Calculated properties

Calculations on Cu5Si3 [Pbam] with r²SCAN yield a density of 6.90 g/cm³, an energy above competing phases of 154 meV/atom, a cohesive energy of 4.09 eV/atom and a states at Fermi level of 0.26 per eV per atom.
Calculations on potassium cadmium trichloride (KCdCl3) [Pnma] with r²SCAN+rVV10 yield a density of 3.32 g/cm³, an energy above competing phases of 17 meV/atom and a cohesive energy of 3.02 eV/atom. In experiments on it, the density is 3.33 g/cm³ (E24).
With r²SCAN, we obtain for ScHfTe3 [Imm2] a density of 6.95 g/cm³, an energy above competing phases of 84 meV/atom, a cohesive energy of 4.54 eV/atom and a states at Fermi level of 0.43 per eV per atom.
With HSE06, we obtain for CuMg30AlO32 [P4/mmm] a density of 3.73 g/cm³ and an energy above competing phases of 22 meV/atom.
With r²SCAN+rVV10, we obtain for PbGeTeS [R3m] a density of 6.71 g/cm³, an energy above competing phases of 95 meV/atom and a cohesive energy of 3.47 eV/atom.
With r²SCAN, we obtain for ZrO2-type SnO2 [Pbca] a density of 7.28 g/cm³, an energy above competing phases of 87 meV/atom and a cohesive energy of 4.76 eV/atom. In the lab, SnO2 (P42/mnm) shows a cohesive energy of 1381.1 kJ/mol (enthalpy of atomisation at 298.15 K). In the lab, SnO2 (cassiterite, P42/mnm) shows a density of 6.95 g/cm³ (single crystal).
With r²SCAN+rVV10, we obtain for Bi2SnTe4 [R-3m] a density of 7.33 g/cm³, an energy above competing phases of -4 meV/atom and a cohesive energy of 2.93 eV/atom. In experiments on it, the density is 7.49 g/cm³ (trigonal, calculated from lattice parameters).
With r²SCAN, we obtain for tin arsenide (SnAs) [C2/m] a density of 5.53 g/cm³, an energy above competing phases of -19 meV/atom and a cohesive energy of 3.14 eV/atom.
With r²SCAN+D4, we obtain for WMo2B3 [Cmcm] a density of 11.04 g/cm³, an energy above competing phases of 10 meV/atom and a states at Fermi level of 0.42 per eV per atom.
With r²SCAN, we obtain for ScZrTc4 [F-43m] a density of 8.65 g/cm³, an energy above competing phases of 32 meV/atom, a cohesive energy of 6.11 eV/atom and a states at Fermi level of 1.10 per eV per atom.
Calculations on RbTe2O6 [Fd-3m] with r²SCAN yield a density of 5.18 g/cm³, an energy above competing phases of 15 meV/atom, a cohesive energy of 3.74 eV/atom and a states at Fermi level of 0.04 per eV per atom.
With r²SCAN, we obtain for LaDyO3 [P3m1] a density of 7.75 g/cm³ and an energy above competing phases of 53 meV/atom.
With r²SCAN+rVV10, we obtain for Ca4Al2Ge2O10(O2) [P1] a density of 4.24 g/cm³, an energy above competing phases of 117 meV/atom and a cohesive energy of 5.66 eV/atom.
With r²SCAN+rVV10, we obtain for Li3AgPb2Te4 [P3m1] a density of 6.34 g/cm³, an energy above competing phases of 16 meV/atom and a cohesive energy of 3.15 eV/atom.
With r²SCAN, we obtain for ordered ScTe0.5S0.5 [R3m] a density of 4.89 g/cm³, an energy above competing phases of 41 meV/atom and a states at Fermi level of 0.12 per eV per atom.
With r²SCAN+rVV10, we obtain for ordered CaTe0.5Se0.5 [R-3m] a density of 4.14 g/cm³, an energy above competing phases of 21 meV/atom and a cohesive energy of 4.51 eV/atom.
Calculations on RhTa9O24 [P1] with r²SCAN+rVV10 yield a density of 8.83 g/cm³, an energy above competing phases of 14 meV/atom and a cohesive energy of 7.35 eV/atom.
Calculations on SbS2 [C2/m] with r²SCAN+rVV10 yield a density of 4.30 g/cm³, an energy above competing phases of 7 meV/atom and a cohesive energy of 3.24 eV/atom.
With r²SCAN, we obtain for Ru2MnGe [Fm-3m] a density of 10.29 g/cm³, an energy above competing phases of -156 meV/atom, a cohesive energy of 5.28 eV/atom and a states at Fermi level of 0.52 per eV per atom.
With r²SCAN+rVV10, we obtain for HgTaSe2 [P-6m2] a density of 9.30 g/cm³, an energy above competing phases of 27 meV/atom, a cohesive energy of 4.30 eV/atom and a states at Fermi level of 0.32 per eV per atom.
With r²SCAN, we obtain for LaPb3O [P4/nmm] a density of 9.48 g/cm³, an energy above competing phases of 31 meV/atom, a cohesive energy of 4.42 eV/atom and a states at Fermi level of 0.33 per eV per atom.
Calculations on TiRuO4 [Cmmm] with r²SCAN yield a density of 5.59 g/cm³, a cohesive energy of 5.92 eV/atom and a states at Fermi level of 0.104 per eV per atom.
With r²SCAN, we obtain for TlInGaPb3 [Pmmn] a density of 9.82 g/cm³, a cohesive energy of 2.60 eV/atom and a states at Fermi level of 0.429 per eV per atom.
With r²SCAN, we obtain for Rh2Si [Fm-3m] a density of 8.98 g/cm³, an energy above competing phases of -30 meV/atom, a cohesive energy of 5.91 eV/atom and a states at Fermi level of 0.59 per eV per atom. As measured, Rh2Si (α-Co2Si type, Pnma) has a density of 9.9 g/cm³.
Calculations on KNaNi2O4 [P1] with r²SCAN+U yield a density of 3.69 g/cm³ and an energy above competing phases of 53 meV/atom.
Calculations on CaScAg2 [P4/mmm] with PBEsol yield a density of 5.77 g/cm³, an energy above competing phases of 12 meV/atom and a states at Fermi level of 0.79 per eV per atom.
With r²SCAN, we obtain for TmGaSi [I41md] a density of 7.81 g/cm³, an energy above competing phases of 6 meV/atom and a states at Fermi level of 0.14 per eV per atom.
With r²SCAN, we obtain for CsRh2P2 [I4/mmm] a density of 5.96 g/cm³, an energy above competing phases of -115 meV/atom, a cohesive energy of 4.54 eV/atom and a states at Fermi level of 0.27 per eV per atom.
Calculations on HfIrAs [Pnma] with r²SCAN+rVV10 yield a density of 15.26 g/cm³, an energy above competing phases of 95 meV/atom, a cohesive energy of 6.69 eV/atom and a states at Fermi level of 0.12 per eV per atom.
With rev-vdW-DF2, we obtain for Sn2Te3 [R-3m] a density of 6.50 g/cm³, an energy above competing phases of 33 meV/atom and a states at Fermi level of 0.50 per eV per atom.
With r²SCAN, we obtain for Ag3Au3In [Cm] a density of 13.52 g/cm³ and a states at Fermi level of 0.278 per eV per atom.
Calculations on TlPbZrNbO6 [R3m] with r²SCAN yield a density of 8.12 g/cm³, an energy above competing phases of 41 meV/atom and a cohesive energy of 5.91 eV/atom.